| Compound | Case | Functional | Remark | Result |
|---|---|---|---|---|
| non-crystalline In-Zn oxide of metal composition In:Zn = 1:1 | O atom (bonded to 1 In and 3 Zn; 2.99 Å from the defect) at an O vacancy holding two H (charge +2; as one H on metal and a hydroxyl; the missing O was bonded to 2 In and 2 Zn; nearest metals Zn at 1.9 Å, In at 2.1 Å, Zn at 2.6 Å, In at 3.0 Å and In at 3.6 Å) | LAK on r2SCAN geometries | such values missed their lab check; a learned potential made the glass; the sign means little, as η is near 1 | ¹⁷O C_Q 2.37 MHz |
| non-crystalline In-Ga oxide of metal composition In:Ga = 2:1 | O atom (bonded to 2 In and 1 Ga; 2.75 Å from the defect) at an O vacancy holding one H (charge +1; as H on metal; the missing O was bonded to 2 In and 1 Ga; nearest metals In at 1.9 Å, Ga at 2.0 Å, In at 2.5 Å, In at 3.4 Å and In at 3.4 Å) | DFT-r2SCAN | such values missed their lab check; a learned potential made the glass | ¹⁷O C_Q 4.23 MHz; asymmetry parameter of the nuclear quadrupole interaction 0.45 |
| non-crystalline In-Ga oxide of metal composition In:Ga = 1:5 | O atom (bonded to 3 Ga; 2.75 Å from the defect) (the lower in coupling of 2 such) at an O vacancy with one H 3.2 Å away (charge -1; as H on metal; the missing O was bonded to 3 Ga; the metals nearest to the vacant site are Ga at 1.6 Å, In at 1.8 Å, Ga at 2.1 Å, Ga at 3.1 Å and Ga at 3.4 Å) | DFT-r2SCAN | such values missed their lab check; a learned potential made the glass; metals trap two of the electrons, and in HSE06 such forms are almost never as stable as charge +1 | ¹⁷O C_Q 4.76 MHz; asymmetry parameter of the nuclear quadrupole interaction 0.53 |
| non-crystalline In-Zn oxide of metal composition In:Zn = 2:1 | O atom (of a hydroxyl; neighbours Zn at 1.91 Å (which has 4 O), In at 2.30 Å (6 O); H at 0.976 Å; 0.98 Å from the defect) at interstitial H (charge +1; as a hydroxyl; nearest metals Zn at 2.4 Å, In at 2.6 Å, In at 2.8 Å, In at 2.9 Å and In at 3.0 Å) | HSE06 on r2SCAN geometries | such values missed their lab check; a learned potential made the glass; the structure isn't a minimum in HSE06; the sign means little, as η is near 1 | ¹⁷O C_Q 6.14 MHz; asymmetry parameter of the nuclear quadrupole interaction 0.78 |
| non-crystalline In-Ga oxide of metal composition In:Ga = 1:2 | O atom (bonded to 1 In and 2 Ga; 2.56 Å from the defect) at an O vacancy (charge 0; the missing O was bonded to 1 In and 2 Ga; nearest metals Ga at 1.6 Å, In at 1.7 Å, Ga at 1.9 Å, Ga at 3.0 Å and Ga at 3.4 Å) | DFT-r2SCAN | such values missed their lab check; a learned potential made the glass | ¹⁷O C_Q 4.73 MHz; asymmetry parameter of the nuclear quadrupole interaction 0.67 |
| non-crystalline Ga-Zn oxide of metal composition Ga:Zn = 5:1 | O atom (bonded to 2 Ga and 1 Zn; 3.83 Å from the defect) at an O vacancy (charge 0; the missing O was bonded to 3 Ga; nearest metals Ga at 1.5 Å, Ga at 1.5 Å, Ga at 2.0 Å, Ga at 3.2 Å and Zn at 3.3 Å) | DFT-r2SCAN | such values missed their lab check; a learned potential made the glass; the sign means little, as η is near 1 | ¹⁷O C_Q -5.47 MHz; asymmetry parameter of the nuclear quadrupole interaction 1 |
| amorphous In-Ga-Zn oxide (In:Ga:Zn = 2:1:3) | O atom (bonded to 1 In, 1 Ga and 2 Zn; 2.64 Å from the defect) at an O vacancy with two H 3.6 and 3.9 Å away (charge +2; as one H on metal and a hydroxyl; the missing O was bonded to 1 In and 3 Zn; the metals nearest to the vacant site are Zn at 1.7 Å, Zn at 2.2 Å, Zn at 2.2 Å, In at 2.5 Å and Zn at 3.0 Å) | DFT-r2SCAN | such values missed their lab check; a learned potential made the glass | ¹⁷O C_Q 3.29 MHz; asymmetry parameter of the nuclear quadrupole interaction 0.62 |
| non-crystalline In-Ga oxide of metal composition In:Ga = 1:1 | O atom (bonded to 3 Ga; 3.21 Å from the defect) at an O vacancy holding two H (charge 0; as two H on metals; the missing O was bonded to 2 In and 1 Ga; nearest metals Ga at 1.7 Å, In at 2.2 Å, In at 2.2 Å, In at 3.6 Å and Ga at 3.7 Å) | DFT-r2SCAN | such values missed their lab check; a learned potential made the glass | ¹⁷O C_Q 5.73 MHz; asymmetry parameter of the nuclear quadrupole interaction 0.08 |
| non-crystalline Ga-Zn oxide of metal composition Ga:Zn = 2:1 | O atom (bonded to 2 Ga and 1 Zn; 3.15 Å from the defect) at an O vacancy holding two H (charge +2; as one H on metal and a hydroxyl; the missing O was bonded to 2 Ga and 2 Zn; nearest metals Ga at 1.7 Å, Ga at 2.3 Å, Zn at 2.4 Å, Zn at 2.5 Å and Ga at 3.5 Å) | DFT-r2SCAN | such values missed their lab check; a learned potential made the glass | ¹⁷O C_Q 4.78 MHz; asymmetry parameter of the nuclear quadrupole interaction 0.61 |
| Ga2O3 in the amorphous phase | O atom (bonded to 3 Ga at 1.87 to 1.90 Å), pristine structure from quench run 5 | DFT-r2SCAN | such values missed their lab check; a learned potential made the glass | ¹⁷O C_Q 6.17 MHz; asymmetry parameter of the nuclear quadrupole interaction 0.40 |
| amorphous In-Ga-Zn oxide (In:Ga:Zn = 2:1:2) | O atom (bonded to 3 In and 1 Ga; 3.87 Å from the defect) at interstitial H (charge -1; as H on metal; nearest metals In at 1.8 Å, In at 2.0 Å, Zn at 2.4 Å, Zn at 2.7 Å and In at 3.2 Å) | LAK on r2SCAN geometries | such values missed their lab check; a learned potential made the glass; usually not the lowest form at this charge | ¹⁷O C_Q 2.39 MHz |
| InGaZnO4 in the amorphous phase | O atom (bonded to 1 In and 2 Ga; 2.31 Å from the defect) at an O vacancy with one H 2.4 Å away (charge -1; as H on metal; the missing O was bonded to 3 In and 1 Ga; the metals nearest to the vacant site are Ga at 1.4 Å, In at 1.9 Å, In at 2.1 Å, In at 2.5 Å and Ga at 3.4 Å) | LAK on r2SCAN geometries | such values missed their lab check; a learned potential made the glass; it may ionize in a larger cell; metals trap two of the electrons, and in HSE06 such forms are almost never as stable as charge +1 | ¹⁷O C_Q 5.80 MHz |
| non-crystalline Ga-Zn oxide of metal composition Ga:Zn = 1:1 | O atom (bonded to 2 Ga and 1 Zn; 2.89 Å from the defect) at an O vacancy (charge 0; the missing O was bonded to 1 Ga and 3 Zn; nearest metals Zn at 1.6 Å, Ga at 1.6 Å, Zn at 1.8 Å, Ga at 3.0 Å and Zn at 3.0 Å) | HSE06 on r2SCAN geometries | such values missed their lab check; a learned potential made the glass | ¹⁷O C_Q 5.26 MHz |
| non-crystalline In-Zn oxide of metal composition In:Zn = 5:1 | O atom (bonded to 4 In at 2.08 to 2.23 Å), pristine structure from quench run 4 | HSE06 on r2SCAN geometries | such values missed their lab check; a learned potential made the glass | ¹⁷O C_Q 2.99 MHz |
| amorphous multicomponent oxide with In, Ga and Zn cations in a mole ratio of 2:3:1 | O atom (bonded to 1 Ga and 2 Zn; 1.49 Å from the defect) at interstitial H (charge -1; as a hydroxyl; nearest metals Ga at 2.1 Å, Ga at 2.3 Å, In at 2.4 Å, Zn at 2.7 Å and Zn at 3.2 Å) | DFT-r2SCAN | such values missed their lab check; a learned potential made the glass; the structure isn't a minimum in HSE06; metals trap two of the electrons, and in HSE06 such forms are almost never as stable as charge +1; the sign means little, as η is near 1 | ¹⁷O C_Q -2.21 MHz; asymmetry parameter of the nuclear quadrupole interaction 1 |
| amorphous multicomponent oxide with In, Ga and Zn cations in a mole ratio of 1:1:2 | O atom (bonded to 1 In and 2 Ga; 2.95 Å from the defect) at an O vacancy holding one H (charge +1; as H on metal; the missing O was bonded to 1 Ga and 2 Zn; nearest metals Ga at 1.9 Å, Zn at 1.9 Å, Zn at 2.5 Å, Ga at 3.3 Å and Zn at 3.4 Å) | LAK on r2SCAN geometries | such values missed their lab check; a learned potential made the glass | ¹⁷O C_Q 5.59 MHz |